Computed values

PBEsol ΔSCF on r²SCAN+rVV10 geometries predicts that a surface Hf atom (bonded to 6 O, and to O of the adsorbate; 2.0 Å below the adsorbate-free surface's top heavy atom; one of 2 alike) beside intact adsorbed Hf(OMe)4 on hydroxylated (-111) surface of monoclinic HfO₂ with 2.3 terminal and 2.3 bridging OH groups per nm² (coverage 0.76 per nm²) (remark: its lab check passed, but had no case like this; a bond of the surface opens; less sure for a transition metal in a compound) has a Hf 4f7/2 CLS relative to the substrate component of 0.02 eV.

HSE06 + one-dimensional multiphonon theory gives Mg on Si's site next to a vacancy of C in 4H-SiC (space group P63mc) (on the hexagonal site of C and the quasi-cubic site of Si, net spin 1 μB at charge -1 and 0 μB at charge -2, in a metastable form at charge -1) (remark: such values missed their lab check badly, and real capture can be far faster) a direct MPE electron capture cross section at 300 K (initial charge -1) of 2.6e-16 cm², a direct MPE electron capture cross section at 150 K (initial charge -1) of 8.5e-17 cm², a direct MPE electron capture cross section at 450 K (initial charge -1) of 4e-16 cm², an electron trapping coefficient at 300 K via direct multiphonon emission, trap charge state -1 prior to capture of 5.2e-09 cm³/s and a local Arrhenius activation energy of the electron-capture cross-section σn at about 300 K, trap charge -1 before capture of 0.03 eV.

ωB97M-V/SMD//B3LYP-D4 predicts that the aqueous cleavage of the Si-Sb bond of SiH2(OH)-SbH2 (a cluster model of antimony-doped silicon) by HF2⁻ (3 further explicit waters, etchant at 1 mol/L, associative path) (remark: this method missed its lab check; the vibrations don't confirm a saddle) has a gas-phase electronic energy term in the Gibbs free energy barrier ΔG‡ at 25 °C of -63.4 kJ/mol, a continuum solvation component of the Gibbs free energy barrier at 25 °C of 52.8 kJ/mol, a ΔZPE term of the free-energy barrier ΔG‡ at 25 °C of 8.6 kJ/mol, a thermal enthalpy component of the free energy barrier at 25 °C of 0.6 kJ/mol and a ΔG‡ − ΔH‡ at 25 °C (entropic term, −TΔS‡) of 49.2 kJ/mol.

DD-PBE0 gives H interstitial in 4:1:1 (In:Ga:Zn) amorphous In-Ga-Zn oxide (mean over sites) (remark: a learned potential made the glass; not checked against measurements) a lowest barrier for a single proton hop to another O in the +1 charge state of 0.57 eV.

DFT-r2SCAN predicts that an O atom (bonded to 1 Ga and 2 Zn; 3.58 Å from the defect) at an O vacancy holding one H (charge +1; as H on metal; the missing O was bonded to 2 Ga and 1 Zn; nearest metals Ga at 1.7 Å, Zn at 1.8 Å, Ga at 3.0 Å, Zn at 3.5 Å and Zn at 3.5 Å) in non-crystalline Ga-Zn oxide of metal composition Ga:Zn = 1:5 (remark: not checked against measurements; a learned potential made the glass; includes a lasting rearrangement of the glass; without the cell's charged background, about 0.2 eV higher per unit of positive charge; with the core hole its sign may differ) has an initial-state O 1s core-level binding energy shift relative to the O average in the defect-free film of -0.64 eV and an initial-state oxygen 1s core-electron binding energy minus that of the same atom without the defect of -0.15 eV.

r²SCAN on r²SCAN+rVV10 geometries predicts that a C atom (in C8H10O2Ru; bonded to O and Ru, and to 3 W of the surface; C-O 1.38 Å, C-Ru 2.10 Å, C-surface W 2.05 to 2.33 Å) of reacted tricarbonyl(2,3-dimethylbutadiene)ruthenium (split into C8H10O2Ru (on W) and CO (on W)) on uncovered (110) face of tungsten (coverage 0.88 per nm²) (remark: other products may be lower) has a net Bader charge of the carbon atom in the ground state of -0.22 e, a Q_Bader of C (final state, incl. core-hole charge) of -0.73 e and a change in adsorbate Bader electron population from the ground state to the core-hole state (overestimates electron transfer) of 1.06.

rev-vdW-DF2 gives N at a subsurface interstitial site of Ru(0001) (the most weakly bound atom of an adsorbed layer of 5.2 N atoms/nm² (3 per cell), with the others left on the surface, most stable site 2.15 to 4.3 Å deep) a maximal host-lattice displacement u_max produced jointly by all N atoms in the cell of 0.20 Å and a total host strain energy E_strain from all N atoms in the cell of 1.41 eV.

RPBE//r²SCAN+rVV10 gives the reaction O-H* + SiMe3(NHSiMe3) → O-SiMe3* + SiMe3(NH2) (first ligand exchange) on hydroxylated α-Al2O3(0001), with 15.3 bridging OH per nm² (1.37 nm² cell) (remark: not checked against measurements) a pre-reaction adsorption energy, negative when bound of 0.43 eV, an overall reaction energy, from separated reactants to separated products of 0.58 eV, a ΔE_rxn from the separated reactants to the separated products, at the most favourable site found of 0.44 eV, a reaction energy ΔE, separated reactants → adsorbed products (before desorption) of 0.74 eV and a desorption energy E_des (gaseous product) of -0.16 eV.